{"compound": "α-cristobalite SiO2(101) with 4.9 single silanols per nm²", "system": "Ga atom (in C2H4Ga; bonded to 2 C, and to 2 O of the surface) of the adsorbed product of the step O-GaEt2* → O-Ga(CH2CH2)* + C2H6 (earlier: GaEt3 binds at O-H and loses Et as C2H6), coverage 0.61 per nm²", "method": "r²SCAN+rVV10", "remark": "the product may have lower forms", "length of the shortest gallium–carbon bond [Å]": 1.90, "Ga-C bond length (max) [Å]": 1.97, "minimum adsorbate–substrate bond length d(Ga–O) [Å]": 1.79, "longest Ga–O bond length to the surface [Å]": 2.10, "perpendicular height above the outermost heavy atom of the adsorbate-free substrate [Å]": 0.9}